At the B3LYP-D4/C-PCM level, the second intermediate in the aqueous cleavage of the Si-O bond of SiF3-OSi(OH)3 (a cluster model of SiO2) by acetic acid (3 further explicit waters, etchant at 1 mol/L, associative path; at this point: adduct) shows a Si-O distance (bond to the leaving group) of 1.752 Å.
According to r²SCAN, an iron-on-indium substitution in ordered In0.25Al0.75P (#215) (alloy with ordered site occupancies) has a Bader charge of the Fe atom (defect charge 0) of 0.96 e and a Bader charge of the Fe atom (defect charge -1) of 0.82 e.
According to r2SCAN+rVV10, AlEt3 adsorbed on α-cristobalite SiO2(101) with 4.9 F per nm² (molecular adsorption, coverage 0.61 nm⁻²) (remark: not checked against measurements; counts from the monomer, though the vapour can be largely dimers) has an adsorption energy (negative if bound) of -0.69 eV.
At the LAK with a full core hole on r2SCAN geometries level, an O atom (neighbours In at 2.09 Å (which has 3 O), In at 2.20 Å (5 O), In at 2.30 Å (6 O); 3.23 Å from the defect) at an O vacancy (charge 0; the missing O was bonded to 3 In and 1 Ga; nearest metals In at 1.5 Å, In at 2.1 Å, In at 2.4 Å, Ga at 2.8 Å and In at 3.7 Å) in amorphous InGaZnO4 (cooled at 270 K/ps) (1 eV broadening, energy scale calibrated to ZnO's measured peak) (remark: not checked against measurements; a learned potential made the glass) shows a peak cross-section of the O K-edge absorption (1st of 3 peaks) of 0.82 Mb, a peak cross-section of the O K-edge absorption (2nd of 3 peaks) of 0.67 Mb and a peak cross-section of the O K-edge absorption (3rd of 3 peaks) of 0.46 Mb.
At the r²SCAN level, an O atom (bonded to 3 Ga; 2.71 Å from the defect) at interstitial H (charge +1; as a hydroxyl; nearest metals Ga at 2.4 Å, Ga at 2.4 Å, Ga at 2.8 Å, Ga at 3.0 Å and Ga at 3.3 Å) in amorphous Ga2O3 (remark: not checked against measurements; a learned potential made the glass; without the cell's charged background, about 0.2 eV higher per unit of positive charge; with the core hole its sign may differ) shows an initial-state O 1s binding-energy shift (relative to its element's mean in the defect-free film) of -0.17 eV and an initial-state O 1s binding-energy shift (relative to the same atom without the defect) of 0.10 eV.
At the r2SCAN on r2SCAN+rVV10 geometries level, one triplet O2 molecule in GeSe2 with an amorphous structure (at the bottleneck of one simulation cell, centered 2.12 Å from the nearest atom of the unperturbed glass, shortest guest–host contact O···Se 2.76 Å) (remark: not checked against measurements; a learned potential made the glass; the search can miss sites where the gas takes an electron or reacts; the top is approximate, as no saddle converged) shows a barrier to permeation (highest point of the easiest path through the glass, relative to the free gas) of 0.85 eV and a barrier to diffusion (highest point of the easiest path through the glass, relative to the lowest site) of 0.86 eV.
According to HSE06-D3(BJ)//r2SCAN+rVV10, the reaction Zr(NMe2)4 → Zr(NMe2)3* + NMe2* (dissociative adsorption) on clean anatase-TiO2(101) (1.16 nm² supercell) (remark: not checked against measurements) has an adsorption energy before reaction (negative if bound) of -3.95 eV, a reaction energy (from the separated reactants to the product) of -3.21 eV and a reaction energy (from the separated reactants to the product, at the best site found) of -4.04 eV.
At the HSE06 on r2SCAN geometries level, an In atom (bonded to 6 O; 3.98 Å from the defect) at an O vacancy holding two H (charge +2; as one H on metal and a hydroxyl; the missing O was bonded to 3 Ga; nearest metals Ga at 1.9 Å, Ga at 2.0 Å, Ga at 2.4 Å, In at 3.3 Å and Ga at 3.3 Å) in amorphous indium-gallium oxide (1:1 In:Ga) (remark: such values missed their lab check, which had only other elements; a learned potential made the glass) shows a quadrupole coupling C_Q of ¹¹⁵In of 122 MHz.
At the r2SCAN+rVV10 level, wurtzite-type GaN with magnesium substituted on 8.33% and titanium on 8.33% of the cation sites ((0001) film, biaxial strain ε = 0%, one Ga40Mg4Ti4N48 quasirandom cell, lowest-lying unconstrained +P to −P path found, 48 f.u.) (remark: not checked against measurements) shows a switching barrier of 103.8 meV per formula unit.
According to HSE06 on r2SCAN+rVV10 geometries, polar o-Hf0.5Zr0.5O2 co-doped on the cation sublattice with La (6.25%) and Ta (6.25%) ((001) layer under equibiaxial strain of 0%, one Hf14Zr14La2Ta2O64 special quasi-random cell, domain-wall-free switching with interchange of spacer and polar sublayers) (remark: not checked against measurements) has a switching barrier of 41.5 meV per formula unit.
According to r2SCAN+rVV10, the etch step I(g) → I (on its neighbour Si), with the surface's Si-Si parted (the first reaction of I• near the Si-Si back bond of (*Si)SiI3; once the site has reacted with 2 HI) on Si(111), with one H on each top Si atom (1.15 nm² cell) (remark: its electronic state is in doubt; the saddle may be that of another motion) has a Si-I distance at the transition state (a bond that the reaction forms) of 3.54 Å and a lower bound on the transition state's imaginary frequency of 29 cm-1.
According to HSE06 on r2SCAN geometries, an H on metal at an O vacancy holding two H (charge 0) in amorphous mixed oxide of indium, gallium and zinc in the atomic proportions 1:3:6 (remark: such values missed their lab check, which had only other elements; a learned potential made the glass; some sites include a lasting rearrangement of the glass) has a size of the quadrupole coupling C_Q of ²H (mean over 16 sites) of 0.063 MHz, a size of the quadrupole coupling C_Q of ²H (lowest of 16 sites) of 0.033 MHz, a size of the quadrupole coupling C_Q of ²H (highest of 16 sites) of 0.088 MHz, a scatter (1σ) of the size of the quadrupole coupling C_Q of ²H (over 16 sites) of 0.017 MHz, a size of the quadrupole coupling C_Q of ²H (mean over the 3 sites where it's bonded to 1 Ga and 1 Zn) of 0.072 MHz and a size of the quadrupole coupling C_Q of ²H (mean over the 3 sites where it's bonded to 1 In and 1 Zn) of 0.045 MHz.
At the r2SCAN on HSE06 geometries level, an osmium-on-aluminum substitution in w-AlN (charge +2, spin 1/2, about Cs symmetry, nucleus: Al with 4 N at 1.85 to 1.98 Å, 2.99 Å from the atom with the most spin, mean of 2 alike) (remark: the isotropic part lacks core polarization) shows an isotropic ²⁷Al hyperfine coupling a of 22.7 MHz and an axial ²⁷Al hyperfine coupling b (A∥ = a + 2b) of 2.56 MHz.
According to rev-vdW-DF2, Cl out-diffusion at the Si-terminated hexagonal MoSi2(10-11) surface (1.4 chlorine atoms per square nanometer, reaching the best surface site from the best buried site no deeper than 2.15 Å) (remark: not checked against measurements; metastable, as a structure with a displaced host atom lies over 1 eV lower; a lower route may have been missed; the saddle leads to a state with a displaced host atom; not the effective barrier, as the route passes a lower minimum that would trap the atom) has an energy of the saddle point relative to the starting site (without zero-point energy) of 0.20 eV.
According to rev-vdW-DF2, the reaction Hf(N(CH3)2)2(Cp)* → Hf(N(CH3)2)(Cp)* + N(CH3)2* on Si-terminated HfSi(210) (axes b < c < a) (remark: this method missed its lab check) has an activation barrier from the adsorbed reactant of 1.08 eV.
According to HSE06, interstitial iridium in monoclinic HfO2 (charge +2, spin 1/2, about Ci symmetry, nucleus: Ir with 4 O at 2.01 to 2.03 Å and 2 Hf at 2.58 Å, part of the defect and with the most spin) (remark: transition-metal guests' couplings missed their lab check; much of the isotropic part may be the PAW potential's error; the PAW potential made test molecules' isotropic parts too large; the orbital term is left out, and may be large; the isotropic part lacks core polarization; in a test radical the isotropic part was over 25% off the all-electron value) has an isotropic ¹⁹³Ir hyperfine coupling a of 305 MHz.
According to RPBE, a single Pt adatom on Au(111) under 3% of biaxial tension (remark: the same calculation in r2SCAN+rVV10 missed its lab check on metal adatoms) has an adsorption energy from the free atom (negative if bound) of -3.590 eV.
At the r²SCAN level, a Zn atom (bonded to 4 O; 2.56 Å from the defect) at interstitial H (charge +1; as a hydroxyl; nearest metals Zn at 2.5 Å, Zn at 2.6 Å, In at 2.8 Å, In at 2.8 Å and In at 3.2 Å) in amorphous mixed oxide of indium, gallium and zinc in the atomic proportions 2:1:2 (remark: such values missed their lab check; a learned potential made the glass; includes a lasting rearrangement of the glass) shows a quadrupole coupling C_Q of ⁶⁷Zn of 27.2 MHz and a field-gradient asymmetry η of 0.21.
According to rev-vdW-DF2, the reaction IrCp(CO)2* → IrCp(CO)* + CO* on Ir(111) precovered with 7.4 O per nm² (surface cell area 1.61 nm²) (remark: this method missed its lab check on clean surfaces' barriers; it binds differently on the clean surface) has an energy of the transition state less that on the clean surface, both relative to the gas of 0.97 eV.
At the r²SCAN level, P-substituted InGaZnO4 (R3m, 11.1% of the In sublattice, 1.4×10²¹ cm⁻³) (crystalline, Ga and Zn in distinct layers, ordered neutral dopants, lattice constants fixed at pristine r2SCAN values, dopant site symmetry m, SOC neglected) (remark: not checked against measurements; another form is close in energy, and other methods may prefer it) shows a shift on doping of the lowest level into which the valence band edge splits of -0.053 eV, a spectral weight of the lowest level into which the valence band edge splits of 12 %, a shift on doping of the second-lowest level into which the valence band edge splits of 0.025 eV, a spectral weight of the second-lowest level into which the valence band edge splits of 45 %, a shift on doping of the third-lowest level into which the valence band edge splits of 0.069 eV and a spectral weight of the third-lowest level into which the valence band edge splits of 31 %.
At the r2SCAN-D4/SMD//B3LYP-D4 level, the aqueous reaction HF + H5FO9Si6 (SMILES F[Si]12O[SiH]3O[SiH]4O[SiH](O3)O[SiH](O[SiH](O4)O1)O2) → H6F2O9Si6 (SMILES O[SiH]1O[SiH]2O[SiH](O1)O[SiH]1O[SiH](O2)O[Si](F)(F)O1) (undissociated species, c = 1 mol/L, pure H2O as implicit solvent only) (remark: checked against only a few measurements; the continuum hydrates HF too weakly) shows a Gibbs energy of reaction at 25 °C of -17.9 kJ/mol.
According to r²SCAN, Sb substituting for P at the P core of a 30° Shockley partial in InP (#216) (Burgers vector 1/6⟨112⟩, line along ⟨110⟩, glide plane (111), core structure: glide set, with its core atoms paired along the line, one defect per 16.7 Å of line) has a distance from Sb to its nearest atom (at the core, charge 0) of 2.78 Å, a Löwdin charge of Sb (at the core, charge 0) of -0.04 e, a distance of its best site from the core's centre (charge 0) of 3.6 Å and an excess Voronoi volume of its best site in the clean core (charge 0) of 5.9 %.
At the optB88-vdW//rev-vdW-DF2 level, the reaction MoCp(CO)2(NO)* → MoCp(CO)(NO)* + CO* on Mo(110) precovered with 6.8 O per nm² (1.75 nm² cell) (remark: the same calculation in rev-vdW-DF2 missed its lab check on clean surfaces' barriers; an adsorbed state may be short-lived; the barrier may be too high, as the path starts above the reactants' lowest state) shows an activation barrier from the adsorbed reactant of 0.94 eV.
At the PBEsol level, the band of the symmetric Rh-C stretch of CH3 bonded to two Rh (one mode per cell) at the reacting site after the step OMe* → O* + CH3* (earlier: OMe is adsorbed alone) on bare Rh(111) surface (cell area 1.0 nm²) (remark: the product may have lower forms) shows a mean length of the stretching bonds of 2.117 Å.